Simulation summary

Q: What does ωB97M-V//r2SCAN+rVV10 give for WF6 adsorbed on a full inhibitor layer of (dimethylamino)trimethylsilane (bound by SiMe3(NMe2) + H* → SiC3H9* + C2H7N; 2.8 per nm²) on amorphous SiO2 with 4.1 OH per nm² (1.45 nm² cell) (remark: not checked against measurements; one patch of a glass that a learned potential made; the slab has a lower form)?
A: The molecular adsorption energy (negative if bound) is -0.34 eV.

Task: estimate the ωB97M-V//r2SCAN+rVV10 result for H2O adsorbed on a full inhibitor layer of ethanol (bound by EtOH + OH* → C2H5O* + H2O; 5.4 per nm²) on amorphous Al2O3 with 7.2 OH per nm² (1.11 nm² cell) (remark: r2SCAN+rVV10 missed its lab check on layers' densities and losses; one patch of a glass that a learned potential made; the reference surface relaxed to a lower form; the slab has a lower form).
Answer: molecular adsorption energy (negative if bound) -0.84 eV

Q: What does r2SCAN+rVV10 give for HfCl4 adsorbed on a full inhibitor layer of hexanethiol (bound by HexSH → C6H13S* + ½ H2; 6.1 per nm²) on bare W(110) (1.48 nm² cell) (remark: not checked against measurements)?
A: The molecular adsorption energy (negative if bound) is -0.27 eV.

Q: What does optB88-vdW//r2SCAN+rVV10 give for butyltrihydroxysilane adsorbed on amorphous Si3N4 with 4.3×10¹⁴ cm⁻² NH2 and 4.3×10¹⁴ cm⁻² NH (1.16 nm² supercell) (remark: not checked against measurements; one patch of a glass that a learned potential made; the slab has a lower form)?
A: The molecular adsorption energy (negative if bound) is -1.54 eV.

Q: What does optB88-vdW//r2SCAN+rVV10 give for butylphosphonic acid adsorbed on clean ruthenium (0001) surface (1.01 nm² supercell) (remark: not checked against measurements)?
A: The molecular adsorption energy (negative if bound) is -1.57 eV.

Task: estimate the optB88-vdW//r2SCAN+rVV10 result for RuO4 adsorbed on a full inhibitor layer of ethanol (bound by EtOH → C2H5O* + ½ H2; 4.7 per nm²), less one molecule per cell, on clean copper (111) surface (1.48 nm² supercell) (remark: not checked against measurements; the inhibitors move aside, over an unknown barrier).
Answer: molecular adsorption energy (negative if bound) -2.98 eV

Q: What does HSE06-D3(BJ)//r2SCAN+rVV10 give for H2O adsorbed on a full inhibitor layer of trimethoxy(propyl)silane (bound by Si(nPr)(OMe)3 + H* → SiC5H13O2* + CH4O; 2.0 per nm²) on amorphous TiO2 film surface with an areal OH density of 4.1/nm² (1.46 nm² supercell) (remark: r2SCAN+rVV10 missed its lab check on layers' densities and losses; one patch of a glass that a learned potential made; the reference surface relaxed to a lower form)?
A: The molecular adsorption energy (negative if bound) is -0.80 eV.

Task: estimate the optB88-vdW//r2SCAN+rVV10 result for bis(ethylcyclopentadienyl)ruthenium adsorbed on a full inhibitor layer of (dimethylamino)trimethylsilane (bound by SiMe3(NMe2) → SiC5H14N* + ½ H2; 2.0 per nm²) on clean molybdenum (110) surface (1.54 nm² supercell) (remark: not checked against measurements; the adsorbed precursor has a lower state, perhaps behind a barrier).
Answer: molecular adsorption energy (negative if bound) -0.95 eV

Q: What does HSE06-D3(BJ)//r2SCAN+rVV10 give for pinacolborane adsorbed on amorphous HfO2 with 6.7 OH per nm² (1.19 nm² cell) (remark: not checked against measurements; includes a surface proton's move; one patch of a glass that a learned potential made)?
A: The molecular adsorption energy (negative if bound) is -1.70 eV.

Q: What does optB88-vdW//r2SCAN+rVV10 give for MoO2Cl2 adsorbed on a full inhibitor layer of aniline (bound by aniline + OH* → C6H6N* + H2O; 2.7 per nm²) on amorphous MoO3, OH coverage 4.1 nm⁻² (native MoOx model) (1.46 nm² supercell) (remark: not checked against measurements; one patch of a glass that a learned potential made)?
A: The molecular adsorption energy (negative if bound) is -0.98 eV.

Task: estimate the optB88-vdW//r2SCAN+rVV10 result for bis(tert-butylimido)bis(dimethylamido)molybdenum adsorbed on a full inhibitor layer of butanal (bound by butanal → C4H7O* + ½ H2; 5.6 per nm²) on clean TiN(100) (1.78 nm² supercell) (remark: not checked against measurements; its electronic state is in doubt).
Answer: molecular adsorption energy (negative if bound) -1.01 eV

Q: What does rev-vdW-DF2//r2SCAN+rVV10 give for tris(acetylacetonato)ruthenium adsorbed on amorphous Ta2O5 film surface with an areal OH density of 4.7/nm² (1.27 nm² supercell) (remark: not checked against measurements; crowded by its periodic images; one patch of a glass that a learned potential made; the slab has a lower form)?
A: The molecular adsorption energy (negative if bound) is -1.67 eV.

Q: What does optB88-vdW//r2SCAN+rVV10 give for SiCl4 adsorbed on H-passivated Si(110) with a single H bonded to every outermost Si atom (1.25 nm² supercell) (remark: not checked against measurements)?
A: The molecular adsorption energy (negative if bound) is -0.42 eV.